First-principles data

r2SCAN+rVV10//rev-vdW-DF2 gives CH2CH2N(CH2)CH2* → CH2CH2NCH2* + CH2* on Al-terminated Ni2Al3(10-11) (remark: the same calculation in rev-vdW-DF2 missed its lab check) an E_a from the adsorbed reactant of 1.70 eV.
HSE06//r2SCAN+rVV10 gives Cl-for-H exchanged 4H-SiC(0001) (3.1 per nm²) starting from one H on every top Si (lateral cell area of 0.98 nm²) (remark: on the hexagonally stacked one of this polytype's two terraces; r2SCAN+rVV10 missed its lab check on level shifts) a highest occupied energy level in the top half of the slab with respect to vacuum of -7.22 eV and a local LUMO energy in the slab's upper half (vacuum level as zero) of -3.55 eV.
HSE06 gives arsenic replacing oxygen in monoclinic zirconium(IV) oxide (P21/c, monoclinic) (on O bonded to 4 Zr at 2.21 Å on average, magnetization 0 μB per cell at charge +3 and 1 μB per cell at charge +2, not the lowest-energy form at charge +2) (remark: it has rearranged away from the named sites; one charge is never the lowest (negative U); the host also self-traps holes; such values missed their lab check) a free-to-bound emission linewidth at 0 K (hole capture in charge state +2) of 0.53 eV.
ωB97M-V/SMD//B3LYP-D4 with 12 explicit outer waters gives ligand substitution in water (C6H4O2²⁻ + [Mo(H2O)6]³⁺ ⇌ [Mo(C6H4O2)(H2O)4]⁺ + 2 H2O) (ligand, in any protonation state: catecholate) (remark: this method missed its lab check; the method's mean absolute error on like measurements is 2.5 log units) a log10 of the stability constant at 25 °C of 23.1 and a standard molar Gibbs energy of reaction at 25 °C of -132.0 kJ mol⁻¹.
DD-PBE0 gives V_O defect in amorphous In-Si-Zn oxide, In/Si/Zn = 3/1/2 (mean over sites, E_F = E_CBM, vs. ½O2) (remark: a learned potential made the glass; not checked against measurements) an energy required to form the defect in charge state +2 of 3.86 eV.
ωB97M-V//ωB97X-D3(BJ) predicts that the gas-phase protolysis MoOCl2I2 + HI → MoOClI3 + HCl (remark: this method missed its lab check on activation energies) has an enthalpy barrier at 298 K with respect to the free reactants on the singlet potential energy surface of 46.0 kJ mol⁻¹.
r2SCAN+rVV10 gives the band of the Si-C stretch of CH3 bonded to Si (mixed with the wag of SiH2 bonded to C and Si; one mode per cell) at the reacting site after the step SiH3CH3(g) → SiH2CH3* + H* (at the two atoms of one dimer (bare Si and bare Si)) on clean Si0.5Ge0.5(001)-2×1 (lateral cell size 2.5 nm²) (remark: the product may have lower forms) an average interatomic distance in the bonds that stretch of 1.872 angstrom, a Cartesian interatomic force constant along the bond of 14.2 eV/Å² and a relative contribution of the named vibration to the band of 65 %.
PBEsol ΔSCF on r2SCAN+rVV10 geometries predicts that a C atom (bonded to 3 H and Si; one of 2 alike) of intact adsorbed SiMe2(NMe2)2 on Cu2O(111) (clean surface) (0.81 nm⁻² coverage) (remark: its lab check passed, but had no case like this; another termination may be more stable; the surface is metastable, as it has a lower form) has a C 1s core-level binding energy (CLBE, from the surface's pre-adsorption vacuum level, aligned to one measured peak) of 289.73 eV.
HSE06 predicts that a Ga dangling bond with three N back-bonds plus an added H atom near the interface between Si3N4 and the polar faces of GaN (Ga-face GaN(0001)/Si3N4, interface no. 1, 0.6 Å on the GaN side) (remark: one site in one model; a lower structure may be missing; the passivant doesn't stay bonded at the defect; a form with H as a separate proton is probably lower; the defect moves or rebonds away from this site; this method missed its lab check) has an E_t − E_v (0/-2), GaN of 3.16 eV.
PBEsol at r2SCAN's lattice gives interstitial nitrogen paired with interstitial nitrogen in AlN (aluminium nitride) (charge 0, C1 symmetry, local vibrational mode: the 2nd highest of 3, mainly a stretch of N-N) a wave number within the harmonic approximation of 1195 1/cm.
HSE06 on r2SCAN geometries predicts that an O atom (bonded to 1 In and 3 Zn at 1.98 to 2.46 Å) in amorphous multicomponent oxide with In, Ga and Zn cations in a mole ratio of 2:1:2 (defect-free, melt-quenched sample 7) (remark: such values missed their lab check; a learned potential made the glass) has a ¹⁷O quadrupolar coupling constant C_Q of 4.31 MHz.
rev-vdW-DF2 with HSE06 band edges predicts that sodium replacing lead in rocksalt lead monosulfide (chemical potentials referenced to the elemental phases) (remark: not checked against measurements) has a defect formation energy at mid-gap of -1.19 eV and a most stable charge state with the Fermi level at midgap of -1 e.
PBEsol ΔSCF on r2SCAN+rVV10 geometries predicts that a Ti atom (in C8H19O3Ti; bonded to 3 O, and to 2 O of the surface) of the adsorbed product of the step O-Ti(OtBu)3* + H2O → O-Ti(OH)(OtBu)2* + tBuOH (earlier: Ti(OtBu)4 binds at O-H and loses OtBu as tBuOH) on OH-terminated anatase TiO2(001) (4.7 terminal OH nm⁻²) (0.78 nm⁻² coverage) (remark: its lab check passed, but had no case like this; the real surface's full reconstruction is left out; the product may have lower forms; less sure for a transition metal in a compound) has a ΔE_B(Ti 2p3/2) relative to the substrate line of -0.50 eV.
r2SCAN predicts that an O atom (bonded to 3 Ga; 3.69 Å from the defect) at an O vacancy holding one H (charge +1; as H on metal; the missing O was bonded to 3 Ga; nearest metals Ga at 1.9 Å, Ga at 1.9 Å, Ga at 2.2 Å, Ga at 3.2 Å and Ga at 3.4 Å) in amorphous form of Ga2O3 (remark: not checked against measurements; a learned potential made the glass; without the cell's charged background, about 0.2 eV higher per unit of positive charge; with the core hole its sign may differ) has an O 1s binding energy shift in the initial-state approximation, relative to the O mean in the pristine film of 0.52 eV and an initial-state O 1s core-level shift (CLS) from the same atom's binding energy in the pristine structure of 0.10 eV.
rev-vdW-DF2 predicts that the CHCCHCCO/Rh(100) adsorption system (remark: this method missed its lab check on binding energies) has a harmonic ΔG_ads at 200 °C, 10 Pa of -4.33 eV, a harmonic ΔG_ads at 300 °C, 10 Pa of -4.00 eV and a harmonic ΔG_ads at 400 °C, 10 Pa of -3.68 eV.
HSE06 gives aluminum replacing zinc paired with aluminum replacing zinc in zincblende zinc monosulfide (most stable configuration of each charge state) (remark: not checked against measurements) a minimum principal component of the elastic dipole tensor for q = 0 (positive = expansive) of -1.8 eV, a P_2 (q = 0), elastic dipole tensor eigenvalue with P_1 ≤ P_2 ≤ P_3 (positive for expansion) of 0.9 eV and a largest principal value of the elastic dipole tensor in charge state 0 (positive for lattice expansion) of 2.0 eV.
B3LYP-D4/C-PCM predicts that the H3PO4-mediated aqueous hydrolysis of the Si-O linkage of the cluster Si(OH)3-OPO(OH)2 (phosphosilicate glass model) (explicit solvation by 3 further H2O, 1 mol dm⁻³ etchant, by an associative mechanism) (remark: this method missed its lab check) has a Gibbs free energy increase at 25 °C between the two points that define the ωB97M-V barrier of 64.8 kJ mol⁻¹.
HSE06 ΔSCF on r2SCAN geometries predicts that an amorphous multicomponent oxide with In, Ga and Zn cations in a mole ratio of 4:1:1 (defect-free, melt-quenched sample 7) (remark: such values missed their lab check; a learned potential made the glass) has a change in the mean O 1s − In 3d binding energy difference relative to crystalline In2O3 of -0.02 eV, an offset of the mean oxygen 1s minus gallium 2p binding-energy difference from the crystalline beta-Ga2O3 value of -0.56 eV and a change in the mean O 1s − Zn 2p binding energy difference relative to crystalline ZnO of -0.42 eV.
r2SCAN gives vacancy-mediated hafnium diffusion in Pd2Si (dipalladium silicide) (P-62m, hexagonal) (on the Pd sublattice, in a pair with one Pd vacancy) (remark: not checked against measurements; activation energies built on it missed their lab check) an activation energy for migration within the (001) plane of 1.32 eV, an upper bound on the 3D migration barrier of 1.96 eV and a peak energy of the highest impurity–vacancy exchange step, measured from the most strongly bound impurity–vacancy pair of 1.32 eV.
r2SCAN+rVV10 gives a Br atom (no bond to the surface; accepting 3 H bonds from O) of reacted HBr (split into Br (with no bond to the surface) and H (on O)) on hydroxylated (111)-oriented MgO slab with 13.1 bridged OH groups per nm² (1.09 nm⁻² coverage) (remark: other products may be lower) a d_min(H···A) for H-bonds accepted from O of 1.99 angstrom and a height z (z = 0 at the top heavy atom of the adsorbate-free surface) of 2.8 angstrom.
harmonic transition-state theory on r2SCAN+rVV10//rev-vdW-DF2 gives the elementary step HCOOH* → CHOH* + O* on CH2CHCH2-covered Mo(321) with 2.7 preadsorbed CH2CHCH2 per nm² (simulation cell of 1.11 nm² in the surface plane) (remark: the same calculation in rev-vdW-DF2 missed its lab check on clean surfaces' barriers; any barrier to entering the layer is left out) a common logarithm of the reaction probability per surface collision from the gas phase at 300 °C, layer blocking not included of 0.0.
r2SCAN+rVV10//rev-vdW-DF2 gives the reaction SiH4* → SiH3* + H* on Ru/Si-terminated CsCl-type RuSi(110) precovered with 6.2 CO per nm² (0.97 nm² cell) (remark: not checked against measurements; it may split as it lands) a surface reaction energy ΔE, each adsorbate in its own cell of -0.35 eV.
RPBE at r2SCAN's lattice gives Fe on Ga's site next to S on N's site in wurtzite GaN (P63mc) (charge 0, Cs symmetry, local vibrational mode: the 2nd highest of 3, in a phonon gap) (remark: its lab check passed, but had no case like this) a wave number within the harmonic approximation of 398 1/cm.
HSE06 gives cobalt replacing hafnium in zircon-type hafnium(IV) silicate (total magnetic moment 4 μB for q = -1 and 3 μB for q = -2) a generalised configuration coordinate offset ΔQ between the -1 and -2 charge states of 2.21 amu^½ Å and a largest single-atom relaxation between charge states -1 and -2 of 0.17 angstrom.